Simulation summary

* a-InGaZnO4 (cooling rate 3 K/ps), O atom (bonded to 2 Ga and 1 Zn; 2.64 Å from the defect) at an O vacancy holding one H (charge -1; as H on metal; the missing O was bonded to 2 In and 1 Ga; nearest metals Ga at 1.5 Å, In at 1.8 Å, In at 2.3 Å, Zn at 3.1 Å and Zn at 3.2 Å): r²SCAN (remark: such values missed their lab check; a learned potential made the glass; it may ionize in a larger cell; metals trap two of the electrons, and in HSE06 such forms are almost never as stable as charge +1) quadrupole coupling C_Q of ¹⁷O 5.39 MHz, field-gradient asymmetry η 0.27